DFT results

In experiments on Mo2N (phase not stated), the work function is 5.33 eV. Calculations on dimolybdenum nitride (11-20) (R-3m, No. 166) (d_slab = 7.3 Å) with DFT (PBEsol) yield a workfunction of 4.18 eV.
Calculations on titanium iridium silicide (TiIrSi2) (Pmc21, No. 26) with MACE-MPA-0 (machine-learned potential) yield a mean atomic volume of 14.0 Å³/atom.
Calculations on Al substituting for Sn in rock-salt SnSe (Fm-3m) (1 in 16) with DFT (PBEsol) yield a unit cell dimension a of 5.919 Å, an average of the 6 shortest interatomic distances from the doping site of 2.738 Å and a ΔV_atom/V_atom of -1.364 %.
With rSCAN, we obtain for RbC2N3 (010) (Pbcm, No. 57) (d_slab = 9.8 Å) (remark: doubtful: it includes the strain energy of another functional's geometry) a surface energy γ of 0.12 J m-2.
Calculations on CsKMg2F6 (Fm-3m) with DFT (PBEsol) yield a crystal density of 4.059 g/cm3, an average distance from each atom to its closest neighbor of 2.215 Å, a unit cell dimension a of 8.181 Å, an average distance from K to its 12 nearest neighbors of 2.892 Å and an average distance from Cs to its 12 nearest neighbors of 2.892 Å.
With revPBE, we obtain for a (001) slab of tungsten molybdenum silicide (W2MoSi6) (Fmmm, No. 69) (d_slab = 13.6 Å) a density of electronic states g(E) within roughly 0.2 eV on either side of the Fermi level of 0.401 states/eV per atom.
With PBE+D3(BJ), we obtain for a free-standing 2D crystal of BiSbSeTe2 (P2/m, No. 10) (thickness 1 layer) an average distance from each atom to its closest neighbor of 2.997 Å, a z_max − z_min of the atomic positions of 7.220 Å, a unit cell dimension a of 4.215 Å and a cell length b of 7.319 Å.
Calculations on a (11-20) slab of indium gallium aluminum phosphide (In2Ga2AlP5) (R3m, No. 160) (d_slab = 4.0 Å) with DFT (PBE) yield an average distance from each atom to its closest neighbor of 2.371 Å, a separation of the film's two opposite outermost atomic planes of 2.778 Å and a min. internuclear distance of 2.304 Å.
Calculations on CsCNS (100) (Pnma, No. 62) (d_slab = 8.2 Å) with DFT (r2SCAN) yield a calculated band-gap energy of 4.76 eV.
With DFT (r2SCAN), we obtain for a neutral vacant Hf site in hafnium tungsten carbide (Hf2W2C3) (R-3m, No. 166) (cell size N_atoms = 28) a density of electronic states g(E) within roughly 0.4 eV on either side of the Fermi level of 0.387 states/eV per atom.
With PET-OMat-S (machine-learned potential), we obtain for an In dopant on a Mo site (site 3 of 3) in tungsten molybdenum sulfide (WMo3S8) (Pmm2, No. 25) (1 of 6 replaced) (remark: doubtful: it includes the strain energy of another functional's geometry) a substitution energy of 4.86 eV.
With DFT (PBEsol), we obtain for the (001) surface of alpha-Sr2CrO4 (I4/mmm) (12.5 Å film) a surface energy γ of 0.65 J m-2.